the gas-phase dissociation InCl2(NHtBu)⁺ → InCl(NHtBu) + Cl⁺ was studied in ωB97M-V//ωB97X-D3(BJ) (remark: not checked against measurements; the ion is at best metastable), where its energy change on dissociation at 0 K equals 8.56 eV.